First-principles data

When rhombohedral OsNi₃Ce₂ (R3̄m) is calculated with r2SCAN meta-GGA, the electric field gradient Vzz at Ni is -2.99 ×10²¹ V/m², the asymmetry parameter of the electric field gradient at Ni is 0.88, the magnitude of CQ(Ni) is 11.7 MHz and the highest zero-field quadrupole resonance frequency of the Ni nuclei is 6.57 MHz. When Ag4SbSe (P4/mmm) is calculated with r2SCAN meta-GGA, the electric field gradient Vzz at Se is 9.16 ×10²¹ V/m² and the asymmetry parameter of the electric field gradient at Se is 0.00.